Computed values

An O vacancy defect in lanthanum zirconium oxide La4Zr3O12 (space group P1) (1a (0.66, 0.49, 0.18)) was studied in r2SCAN with HSE06 band edges, where its trap level E_t − E_v (2-/-) equals 5.23 eV and its trap depth E_c − E_t (2-/-) equals 0.24 eV.